[LAK + Landauer transport] (50-53) TB in TaN (WC structure) (remark: the same calculation in r2SCAN missed its lab check on pure metals' clean boundaries; a lower structure may exist; sensitive to the cell, as the crystal has few channels): Sharvin-corrected specific resistance = 116 fΩ m², mean probability of electron backscattering at the interface = 75.8 %, Landauer G/A = 0.006550 ×10¹⁵ S/m²